Calculated properties

When a free-standing (011) film of 8 cation layers cut from polar orthorhombic (Pca21) Hf0.5Zr0.5O2 (polar axis c, Hf and Zr in alternate planes, with 1 × (F⁻ added on the positive face and O replaced by F on the negative face) per 37 Å² cell) is calculated with r2SCAN+rVV10 (remark: not checked against measurements), the layer-resolved ECoN, cation layer 7 from the positive (P+) polar surface is 6.8 and the layer-resolved ECoN, cation layer 8 from the positive (P+) polar surface is 5.3.
When a Pca2_1 HfO2 (101) slab in vacuum (8 cation layers) (polar axis: c, biaxial strain: +1.5%, adsorbates per 37 Å² cell: 1 OH⁻ (positive face) + 1 H⁺ (negative face)) is calculated with r2SCAN+rVV10 (remark: not checked against measurements), the layer-resolved ECoN, cation layer 7 from the positive (P+) polar surface is 6.5 and the layer-resolved ECoN, cation layer 8 from the positive (P+) polar surface is 5.0.